Calculated properties

Q: What does rev-vdW-DF2 give for Ir(cyclo[CH2CHCHCHCHCH])(EtCp) adsorbed on Ir(211)?
A: The shortest bond from adsorbate Ir to surface Ir is 2.58 Å, the shortest bond from adsorbate C to surface Ir is 2.15 Å, the longest C-C bond length within the adsorbate is 1.54 Å and the longest Ir-C bond length within the adsorbate is 2.28 Å.